We ran r²SCAN on BaZn3Al2 (Cmcm, no. 63) and found that its single-crystal elastic constant C11 is 103 GPa, its single-crystal elastic constant C12 is 35.0 GPa, its single-crystal elastic constant C13 is 42.2 GPa, its single-crystal elastic constant C22 is 104 GPa, its single-crystal elastic constant C23 is 27.9 GPa and its single-crystal elastic constant C33 is 91.2 GPa.

We ran r2SCAN+rVV10 on Y6Bi3As2Te (C2/m, no. 12) and found that its single-crystal elastic constant C44 is 70.1 GPa, its single-crystal elastic constant C55 is 37.0 GPa, its single-crystal elastic constant C66 is 34.5 GPa, its single-crystal elastic constant C15 is 15.9 GPa, its single-crystal elastic constant C25 is -9.2 GPa and its single-crystal elastic constant C35 is -7.4 GPa.

We ran r²SCAN on Ba2AlSi (Amm2, no. 38) and found that its single-crystal elastic constant C11 is 72.0 GPa, its single-crystal elastic constant C12 is 14.5 GPa, its single-crystal elastic constant C13 is 12.2 GPa, its single-crystal elastic constant C22 is 57.3 GPa, its single-crystal elastic constant C23 is 20.4 GPa and its single-crystal elastic constant C33 is 40.2 GPa.

When AgAlSi2O6 (C2/c) is calculated with r²SCAN, the single-crystal elastic constant C44 is 10.4 GPa, the single-crystal elastic constant C55 is 32.3 GPa, the single-crystal elastic constant C66 is 37.6 GPa, the single-crystal elastic constant C15 is 20.9 GPa, the single-crystal elastic constant C25 is 17.2 GPa and the single-crystal elastic constant C35 is 34.4 GPa.

We ran r²SCAN on Ba6Co25S27 (P-1, no. 2) and found that its single-crystal elastic constant C45 is -0.8 GPa, its single-crystal elastic constant C46 is 0.0 GPa and its single-crystal elastic constant C56 is -0.2 GPa.

When Ni5Pd (Pmmn, no. 59) is calculated with r²SCAN, the single-crystal elastic constant C11 is 285 GPa, the single-crystal elastic constant C12 is 172 GPa, the single-crystal elastic constant C13 is 170 GPa, the single-crystal elastic constant C22 is 348 GPa, the single-crystal elastic constant C23 is 110 GPa and the single-crystal elastic constant C33 is 337 GPa.

We ran r²SCAN on CaY2Zr3N6 (C2/m) and found that its single-crystal elastic constant C11 is 419 GPa, its single-crystal elastic constant C12 is 94.7 GPa, its single-crystal elastic constant C13 is 102 GPa, its single-crystal elastic constant C22 is 405 GPa, its single-crystal elastic constant C23 is 113 GPa and its single-crystal elastic constant C33 is 393 GPa.

When Sr3Ga3Ge2 (Cmcm) is calculated with r²SCAN, the single-crystal elastic constant C11 is 97.6 GPa, the single-crystal elastic constant C12 is 23.4 GPa, the single-crystal elastic constant C13 is 28.3 GPa, the single-crystal elastic constant C22 is 80.7 GPa, the single-crystal elastic constant C23 is 25.2 GPa and the single-crystal elastic constant C33 is 72.0 GPa.

We ran r2SCAN+rVV10 on HgC4N2H4Cl2 (Imma, no. 74) (remark: elastically unstable) and found that its single-crystal elastic constant C11 is 56.6 GPa, its single-crystal elastic constant C12 is 10.3 GPa, its single-crystal elastic constant C13 is 12.1 GPa, its single-crystal elastic constant C22 is 25.5 GPa, its single-crystal elastic constant C23 is 8.9 GPa and its single-crystal elastic constant C33 is 33.4 GPa.

When Rb5LiNiSi2O8 (C2/c) is calculated with r2SCAN+U, the single-crystal elastic constant C44 is 12.3 GPa, the single-crystal elastic constant C55 is 38.6 GPa, the single-crystal elastic constant C66 is 12.1 GPa, the single-crystal elastic constant C15 is 18.3 GPa, the single-crystal elastic constant C25 is -9.6 GPa and the single-crystal elastic constant C35 is 13.7 GPa.

When BaSrRhCu (R3m) is calculated with r2SCAN+rVV10, the single-crystal elastic constant C11 is 68.5 GPa, the single-crystal elastic constant C12 is 30.0 GPa, the single-crystal elastic constant C13 is 7.2 GPa, the single-crystal elastic constant C33 is 32.5 GPa, the single-crystal elastic constant C44 is 3.1 GPa and the single-crystal elastic constant C14 is 1.2 GPa.

When LaRuGe2 (P21/m) is calculated with r²SCAN, the single-crystal elastic constant C44 is 46.9 GPa, the single-crystal elastic constant C55 is 51.7 GPa, the single-crystal elastic constant C66 is 50.9 GPa, the single-crystal elastic constant C15 is -10.7 GPa, the single-crystal elastic constant C25 is 13.6 GPa and the single-crystal elastic constant C35 is -20.9 GPa.